Calculated properties

Ta2NiRu (space group I4/mmm); DFT (r2SCAN); average interband ε₂ between 800 and 2500 nm 46
Hf2SnC (space group R3m); DFT (r2SCAN); average interband ε₂ between 800 and 2500 nm 18
Pd5Pt5Al2 (space group C2/m); DFT (r2SCAN); average interband ε₂ between 800 and 2500 nm 60
VNi6Sn (space group P4/mmm); DFT (r2SCAN); average interband ε₂ between 800 and 2500 nm 63
Ti2CuGa2 (space group P4/mbm); DFT (r2SCAN); average interband ε₂ between 800 and 2500 nm 32
TiWP (space group P-62m); DFT (r2SCAN); average interband ε₂ between 800 and 2500 nm 29
Lu5Re2C7 (space group Cmmm); DFT (r2SCAN); average interband ε₂ between 800 and 2500 nm 17
HfNiIr (space group P6_3/mmc); DFT (r2SCAN); average interband ε₂ between 800 and 2500 nm 23
LaOs2B2 (space group Fddd); DFT (r2SCAN); average interband ε₂ between 800 and 2500 nm 23
Ba2PtAu6Zn (space group C2/m); DFT (r2SCAN); average interband ε₂ between 800 and 2500 nm 27
Zr4RhBi2 (space group I4/mcm); DFT (r2SCAN); average interband ε₂ between 800 and 2500 nm 34
Sc2BiSb (space group P6_3/mmc); r2SCAN+rVV10; average interband ε₂ between 800 and 2500 nm 13
NiAsP (space group Pmn21); DFT (r2SCAN); average interband ε₂ between 800 and 2500 nm 17
BaAu3Al2 (space group Cmcm); DFT (r2SCAN); average interband ε₂ between 800 and 2500 nm 36
NdRhSi3 (space group I4mm); DFT (r2SCAN); average interband ε₂ between 800 and 2500 nm 32
Ti2ReB2 (space group P4/mbm); DFT (r2SCAN); average interband ε₂ between 800 and 2500 nm 28
Fe5Rh (space group P4/mmm); DFT (r2SCAN); average interband ε₂ between 800 and 2500 nm 32
Ru5CuAl6 (space group Immm); DFT (r2SCAN); average interband ε₂ between 800 and 2500 nm 30
SrReO2N (space group Pmma); DFT (r2SCAN); average interband ε₂ between 800 and 2500 nm 3.2
LaTa2Ru3 (space group P4/mmm); DFT (r2SCAN); average interband ε₂ between 800 and 2500 nm 28
Pt4Au (space group Immm); DFT (r2SCAN); average interband ε₂ between 800 and 2500 nm 80
La2MgIr3As4 (space group P-4m2); DFT (r2SCAN); average interband ε₂ between 800 and 2500 nm 23
FeRh4Ir4 (space group I4/mmm); DFT (r2SCAN); average interband ε₂ between 800 and 2500 nm 113
Sc4RuZn3 (space group P4/mmm); DFT (r2SCAN); average interband ε₂ between 800 and 2500 nm 12
CoRh2Ir (space group I4/mmm); DFT (r2SCAN); average interband ε₂ between 800 and 2500 nm 113
YbGa2H2 (space group P-3m1); DFT (r2SCAN); average interband ε₂ between 800 and 2500 nm 16
Y2NiIr3 (space group R-3m); DFT (r2SCAN); average interband ε₂ between 800 and 2500 nm 55
YIr3B4 (space group P6_3/m); DFT (r2SCAN); average interband ε₂ between 800 and 2500 nm 15
CaNiGeSi2 (space group I4mm); DFT (r2SCAN); average interband ε₂ between 800 and 2500 nm 38
Hf6GeAs3P2 (space group C2/m); DFT (r2SCAN); average interband ε₂ between 800 and 2500 nm 29
Pt2B (space group Pnma); DFT (r2SCAN); average interband ε₂ between 800 and 2500 nm 21
Hf2ZrAl (space group P4/mmm); DFT (r2SCAN); average interband ε₂ between 800 and 2500 nm 49